Simulation summary

## GaMe3 adsorbed on AlN(10-10), with one F on each top Al and one H on each top N, coverage 1.08 per nm², intact
rev-vdW-DF2//r2SCAN+rVV10 results
remark: not checked against measurements
E_slab+ads − E_slab − E_ads,free: -0.57 eV

## Ru(CO)5 adsorbed on Ru(0001) precovered with 3.8 CO per nm², 1.59 nm² cell
optB88-vdW//rev-vdW-DF2 results
remark: the same calculation in rev-vdW-DF2 missed its lab check on clean surfaces; a ligand is bound by another atom than usual; it may split as it lands
chemisorption or physisorption energy (negative if bound): -3.95 eV